Computed values

Crystal & Space group & Theory & Result \\
\hline
NbP$_{2}$O$_{7}$ & P2$_{1}$ & r²SCAN & electric field gradient (EFG) V$_{zz}$ at niobium nuclei 9.97 ×10²¹ V/m²; Nb quadrupolar asymmetry parameter η$_{Q}$ 0.26; absolute value of the nuclear quadrupole coupling constant of niobium 77.1 MHz; highest NQR transition frequency for Nb 12.8 MHz \\
Fe$_{4}$MnTi$_{3}$ & P4/mmm & r²SCAN & electric field gradient (EFG) V$_{zz}$ at manganese nuclei 3.87 ×10²¹ V/m²; Mn quadrupolar asymmetry parameter η$_{Q}$ 0.00; absolute value of the nuclear quadrupole coupling constant of manganese 30.8 MHz; highest NQR transition frequency for Mn 9.25 MHz \\
RuTaBaAs$_{2}$ & I-4m2 & r²SCAN & electric field gradient (EFG) V$_{zz}$ at barium nuclei -9.05 ×10²¹ V/m²; Ba quadrupolar asymmetry parameter η$_{Q}$ 0.00; absolute value of the nuclear quadrupole coupling constant of barium 51.7 MHz; highest NQR transition frequency for Ba 25.8 MHz; electric field gradient (EFG) V$_{zz}$ at tantalum nuclei 20.7 ×10²¹ V/m²; Ta quadrupolar asymmetry parameter η$_{Q}$ 0.00 \\
SnNi$_{6}$Mg$_{5}$ & Cmmm & r²SCAN & electric field gradient (EFG) V$_{zz}$ at tin nuclei 0.77 ×10²¹ V/m²; Sn quadrupolar asymmetry parameter η$_{Q}$ 0.05 \\
OsBrCl$_{4}$ & P-1 & r²SCAN+rVV10 & electric field gradient (EFG) V$_{zz}$ at bromine nuclei 40.8 ×10²¹ V/m²; Br quadrupolar asymmetry parameter η$_{Q}$ 0.34; absolute value of the nuclear quadrupole coupling constant of bromine 304 MHz; highest NQR transition frequency for Br 155 MHz \\
AuCeFrSe$_{3}$ & Cmcm & r²SCAN+rVV10 & electric field gradient (EFG) V$_{zz}$ at francium nuclei 15.3 ×10²¹ V/m²; Fr quadrupolar asymmetry parameter η$_{Q}$ 0.52 \\
KCsTeO$_{3}$ & P-3m1 & r²SCAN & electric field gradient (EFG) V$_{zz}$ at cesium nuclei 2.27 ×10²¹ V/m²; Cs quadrupolar asymmetry parameter η$_{Q}$ 0.00; absolute value of the nuclear quadrupole coupling constant of cesium 0.188 MHz; highest NQR transition frequency for Cs 0.040 MHz; electric field gradient (EFG) V$_{zz}$ at tellurium nuclei -38.1 ×10²¹ V/m²; Te quadrupolar asymmetry parameter η$_{Q}$ 0.00 \\
Ba3LaAg4 & Pm & r²SCAN & electric field gradient (EFG) V$_{zz}$ at lanthanum nuclei 7.87 ×10²¹ V/m²; La quadrupolar asymmetry parameter η$_{Q}$ 0.24; absolute value of the nuclear quadrupole coupling constant of lanthanum 39.2 MHz; highest NQR transition frequency for La 8.35 MHz \\
Al$_{5}$CuSc$_{6}$ & Cmmm & r²SCAN & electric field gradient (EFG) V$_{zz}$ at copper nuclei 0.12 ×10²¹ V/m²; Cu quadrupolar asymmetry parameter η$_{Q}$ 0.54; absolute value of the nuclear quadrupole coupling constant of copper 0.620 MHz; highest NQR transition frequency for Cu 0.325 MHz \\
AuAcSbH & P3m1 & r²SCAN & electric field gradient (EFG) V$_{zz}$ at actinium nuclei 9.34 ×10²¹ V/m²; Ac quadrupolar asymmetry parameter η$_{Q}$ 0.00; electric field gradient (EFG) V$_{zz}$ at antimony nuclei -15.0 ×10²¹ V/m²; Sb quadrupolar asymmetry parameter η$_{Q}$ 0.00; absolute value of the nuclear quadrupole coupling constant of antimony 196 MHz; highest NQR transition frequency for Sb 58.9 MHz \\
TiPN3 & C2/c & r²SCAN & electric field gradient (EFG) V$_{zz}$ at phosphorus nuclei -2.57 ×10²¹ V/m²; P quadrupolar asymmetry parameter η$_{Q}$ 0.24 \\
RbH2Cl & Pmmn & r²SCAN+rVV10 & electric field gradient (EFG) V$_{zz}$ at rubidium nuclei 3.99 ×10²¹ V/m²; Rb quadrupolar asymmetry parameter η$_{Q}$ 0.02; absolute value of the nuclear quadrupole coupling constant of rubidium 12.9 MHz; highest NQR transition frequency for Rb 6.44 MHz; electric field gradient (EFG) V$_{zz}$ at hydrogen nuclei 3.18 ×10²¹ V/m²; H quadrupolar asymmetry parameter η$_{Q}$ 0.01 \\
Cu2Mn3O8 & C2/m & r²SCAN+U & electric field gradient (EFG) V$_{zz}$ at copper nuclei -18.8 ×10²¹ V/m²; Cu quadrupolar asymmetry parameter η$_{Q}$ 0.00; absolute value of the nuclear quadrupole coupling constant of copper 99.8 MHz; highest NQR transition frequency for Cu 49.9 MHz \\
C$_{6}$H$_{14}$F$_{2}$MoN$_{2}$O$_{4}$ & C2/c & r²SCAN+rVV10 & electric field gradient (EFG) V$_{zz}$ at nitrogen nuclei -6.21 ×10²¹ V/m²; N quadrupolar asymmetry parameter η$_{Q}$ 0.07; absolute value of the nuclear quadrupole coupling constant of nitrogen 3.07 MHz; highest NQR transition frequency for N 2.36 MHz; electric field gradient (EFG) V$_{zz}$ at molybdenum nuclei -8.26 ×10²¹ V/m²; Mo quadrupolar asymmetry parameter η$_{Q}$ 0.14 \\
NpCsBS$_{4}$ & P2$_{1}$/m & r²SCAN & electric field gradient (EFG) V$_{zz}$ at cesium nuclei 7.75 ×10²¹ V/m²; Cs quadrupolar asymmetry parameter η$_{Q}$ 0.02; absolute value of the nuclear quadrupole coupling constant of cesium 0.643 MHz; highest NQR transition frequency for Cs 0.138 MHz; electric field gradient (EFG) V$_{zz}$ at boron nuclei -0.20 ×10²¹ V/m²; B quadrupolar asymmetry parameter η$_{Q}$ 0.77 \\
CrCo$_{2}$O$_{5}$ & C2/c & r²SCAN+U & electric field gradient (EFG) V$_{zz}$ at cobalt nuclei -1.76 ×10²¹ V/m²; Co quadrupolar asymmetry parameter η$_{Q}$ 0.50; absolute value of the nuclear quadrupole coupling constant of cobalt 17.9 MHz; highest NQR transition frequency for Co 3.74 MHz; electric field gradient (EFG) V$_{zz}$ at chromium nuclei 8.54 ×10²¹ V/m²; Cr quadrupolar asymmetry parameter η$_{Q}$ 0.46 \\
CaZnSi & P63/mmc & r²SCAN & electric field gradient (EFG) V$_{zz}$ at zinc nuclei 10.3 ×10²¹ V/m²; Zn quadrupolar asymmetry parameter η$_{Q}$ 0.00; absolute value of the nuclear quadrupole coupling constant of zinc 30.5 MHz; highest NQR transition frequency for Zn 9.14 MHz \\
Ta$_{3}$As & I-4 & r²SCAN & electric field gradient (EFG) V$_{zz}$ at arsenic nuclei 6.04 ×10²¹ V/m²; As quadrupolar asymmetry parameter η$_{Q}$ 0.36; absolute value of the nuclear quadrupole coupling constant of arsenic 45.5 MHz; highest NQR transition frequency for As 23.2 MHz \\
LaSrTlCl$_{6}$ & P-31c & r²SCAN+rVV10 & electric field gradient (EFG) V$_{zz}$ at lanthanum nuclei 4.17 ×10²¹ V/m²; La quadrupolar asymmetry parameter η$_{Q}$ 0.00; absolute value of the nuclear quadrupole coupling constant of lanthanum 20.8 MHz; highest NQR transition frequency for La 4.45 MHz; electric field gradient (EFG) V$_{zz}$ at chlorine nuclei -2.87 ×10²¹ V/m²; Cl quadrupolar asymmetry parameter η$_{Q}$ 0.45 \\
SrBiNpO6 & P-31c & r²SCAN & electric field gradient (EFG) V$_{zz}$ at strontium nuclei 2.57 ×10²¹ V/m²; Sr quadrupolar asymmetry parameter η$_{Q}$ 0.00; absolute value of the nuclear quadrupole coupling constant of strontium 19.0 MHz; highest NQR transition frequency for Sr 3.16 MHz; electric field gradient (EFG) V$_{zz}$ at bismuth nuclei 2.46 ×10²¹ V/m²; Bi quadrupolar asymmetry parameter η$_{Q}$ 0.00 \\
Bi$_{3}$PbO$_{7}$ & C222$_{1}$ & r²SCAN & electric field gradient (EFG) V$_{zz}$ at lead nuclei 12.8 ×10²¹ V/m²; Pb quadrupolar asymmetry parameter η$_{Q}$ 0.58 \\
SnNiTe & Pmn2$_{1}$ & r²SCAN & electric field gradient (EFG) V$_{zz}$ at nickel nuclei 0.34 ×10²¹ V/m²; Ni quadrupolar asymmetry parameter η$_{Q}$ 0.02; absolute value of the nuclear quadrupole coupling constant of nickel 1.34 MHz; highest NQR transition frequency for Ni 0.671 MHz; electric field gradient (EFG) V$_{zz}$ at tin nuclei 15.9 ×10²¹ V/m²; Sn quadrupolar asymmetry parameter η$_{Q}$ 0.55 \\
InAuRhMg & P4mm & r²SCAN & electric field gradient (EFG) V$_{zz}$ at magnesium nuclei 0.36 ×10²¹ V/m²; Mg quadrupolar asymmetry parameter η$_{Q}$ 0.00; absolute value of the nuclear quadrupole coupling constant of magnesium 1.72 MHz; highest NQR transition frequency for Mg 0.517 MHz; electric field gradient (EFG) V$_{zz}$ at rhodium nuclei 1.55 ×10²¹ V/m²; Rh quadrupolar asymmetry parameter η$_{Q}$ 0.00 \\
Pt$_{8}$La$_{2}$B & Amm2 & r²SCAN & electric field gradient (EFG) V$_{zz}$ at lanthanum nuclei -5.04 ×10²¹ V/m²; La quadrupolar asymmetry parameter η$_{Q}$ 0.92; absolute value of the nuclear quadrupole coupling constant of lanthanum 25.1 MHz; highest NQR transition frequency for La 4.89 MHz; electric field gradient (EFG) V$_{zz}$ at boron nuclei 1.24 ×10²¹ V/m²; B quadrupolar asymmetry parameter η$_{Q}$ 0.48 \\